CoNi4Si5 (space group Cmmm, No. 65)
functional: BLYP
theoretical band-gap energy: 0.00 eV

ordered K0.5Na0.5Pt2Se1.5S1.5 (space group Cm, No. 8)
functional: hybrid DFT (HSE06)
theoretical band-gap energy: 1.75 eV